We ran LDA on ReGa₂ (P6₃/mmc) and found that its electronic density of states near the Fermi level (within about 0.2 eV) is 0.340 states/eV per atom.
When C15 TaV₂ (Fd-3m) is calculated with WC, the electronic density of states near the Fermi level (within about 0.2 eV) is 1.314 states/eV per atom.